## HfFeRuSi (F-43m)
r²SCAN results
elastic constant (C11): 423 GPa
elastic constant (C12): 142 GPa
elastic constant (C44): 109 GPa

## Zr$_{2}$Ni$_{2}$InBi (I-42d)
r²SCAN results
elastic constant (C11): 235 GPa
elastic constant (C12): 66.2 GPa
elastic constant (C13): 65.5 GPa
elastic constant (C33): 228 GPa
elastic constant (C44): 63.0 GPa
elastic constant (C66): 63.4 GPa

## Cd4Se3S (Pmn21)
r2SCAN+rVV10 and r2SCAN results
elastic constant (C11): 76.2 GPa
elastic constant (C12): 49.2 GPa
elastic constant (C13): 42.2 GPa
elastic constant (C22): 76.2 GPa
elastic constant (C23): 42.3 GPa
elastic constant (C33): 86.1 GPa

## Ca$_{11}$Mn$_{2}$N$_{10}$ (Cm)
r2SCAN and HSE06 results
elastic constant (C46): -7.2 GPa

## Mn$_{2}$FeNbO$_{6}$ (R3)
r2SCAN+U and HSE06 results
elastic constant (C11): 293 GPa
elastic constant (C12): 146 GPa
elastic constant (C13): 109 GPa
elastic constant (C33): 222 GPa
elastic constant (C44): 59.0 GPa
elastic constant (C14): 12.9 GPa

## Sr$_{5}$(BO$_{3}$)$_{3}$Br (C222$_{1}$)
r²SCAN results
elastic constant (C11): 161 GPa
elastic constant (C12): 45.3 GPa
elastic constant (C13): 59.2 GPa
elastic constant (C22): 104 GPa
elastic constant (C23): 54.7 GPa
elastic constant (C33): 119 GPa

## Ag$_{2}$CdSiO$_{4}$ (I-4)
r²SCAN results
elastic constant (C16): 1.2 GPa

## MgMn$_{3}$CrO$_{8}$ (Cm)
r2SCAN+U and HSE06 results
elastic constant (C11): 239 GPa
elastic constant (C12): 89.9 GPa
elastic constant (C13): 88.7 GPa
elastic constant (C22): 261 GPa
elastic constant (C23): 78.2 GPa
elastic constant (C33): 248 GPa

## CdGaSbTe (R3m)
r2SCAN+rVV10 and r2SCAN results
elastic constant (C11): 80.4 GPa
elastic constant (C12): 30.6 GPa
elastic constant (C13): 28.8 GPa
elastic constant (C33): 96.6 GPa
elastic constant (C44): 19.1 GPa
elastic constant (C14): -6.6 GPa

## indium sulphide (Cc)
r2SCAN+rVV10 and r2SCAN results
elastic constant (C44): 13.4 GPa
elastic constant (C55): 15.0 GPa
elastic constant (C66): 15.3 GPa
elastic constant (C15): 6.6 GPa
elastic constant (C25): -7.4 GPa
elastic constant (C35): -1.8 GPa

## CaZnO$_{2}$ (Pna2$_{1}$)
r²SCAN results
elastic constant (C44): 45.3 GPa
elastic constant (C55): 37.5 GPa
elastic constant (C66): 25.7 GPa

## Mn$_{2}$VO$_{3}$(PO$_{4}$) (Cm)
r2SCAN+U and HSE06 results
elastic constant (C44): 66.3 GPa
elastic constant (C55): 50.3 GPa
elastic constant (C66): 36.0 GPa
elastic constant (C15): 12.8 GPa
elastic constant (C25): 17.7 GPa
elastic constant (C35): 6.3 GPa

## Y3Bi5O12 (I-43m)
r²SCAN results
elastic constant (C11): 140 GPa
elastic constant (C12): 34.9 GPa
elastic constant (C44): 36.4 GPa

## Sr2P7I (P213)
r2SCAN+rVV10 and r2SCAN results
elastic constant (C11): 41.1 GPa
elastic constant (C12): 30.9 GPa
elastic constant (C44): 21.1 GPa

## BaSiP$_{2}$ (I-42d)
r2SCAN+rVV10 and r2SCAN results
elastic constant (C11): 131 GPa
elastic constant (C12): 57.3 GPa
elastic constant (C13): 35.5 GPa
elastic constant (C33): 66.0 GPa
elastic constant (C44): 31.1 GPa
elastic constant (C66): 38.6 GPa

## Co3Sb4O6F6 (R3)
r2SCAN+U and HSE06 results
elastic constant (C15): 1.8 GPa

## InGaAlSb3 (Imm2)
r2SCAN+rVV10 and r2SCAN results
elastic constant (C44): 36.6 GPa
elastic constant (C55): 36.7 GPa
elastic constant (C66): 19.9 GPa

## La4VOSe6 (P63mc)
r2SCAN and PBEsol+U results
elastic constant (C11): 112 GPa
elastic constant (C12): 54.8 GPa
elastic constant (C13): 44.1 GPa
elastic constant (C33): 123 GPa
elastic constant (C44): 34.3 GPa

## BaGeSe$_{2}$ (Pmc2$_{1}$)
r2SCAN+rVV10 and r2SCAN results
elastic constant (C11): 59.7 GPa
elastic constant (C12): 30.3 GPa
elastic constant (C13): 22.5 GPa
elastic constant (C22): 59.4 GPa
elastic constant (C23): 25.9 GPa
elastic constant (C33): 75.4 GPa

## Cd$_{4}$BeS$_{5}$ (I-4)
r²SCAN results
elastic constant (C11): 90.8 GPa
elastic constant (C12): 49.8 GPa
elastic constant (C13): 57.4 GPa
elastic constant (C33): 87.2 GPa
elastic constant (C44): 32.2 GPa
elastic constant (C66): 25.7 GPa

## barium tetrafluorobromate (I-4)
r²SCAN results
elastic constant (C11): 33.4 GPa
elastic constant (C12): 15.3 GPa
elastic constant (C13): 17.0 GPa
elastic constant (C33): 22.4 GPa
elastic constant (C44): 8.0 GPa
elastic constant (C66): 8.0 GPa

## Mn2FeTaO6 (R3)
r2SCAN+U and HSE06 results
elastic constant (C15): 0.2 GPa

## BaCa(BO3)F (Cm)
r²SCAN results
elastic constant (C46): 1.2 GPa

## Ta$_{3}$W(PO$_{4}$)$_{6}$ (R3)
r2SCAN+U and HSE06 results
elastic constant (C11): 129 GPa
elastic constant (C12): 30.1 GPa
elastic constant (C13): 47.8 GPa
elastic constant (C33): 70.8 GPa
elastic constant (C44): 56.6 GPa
elastic constant (C14): -15.1 GPa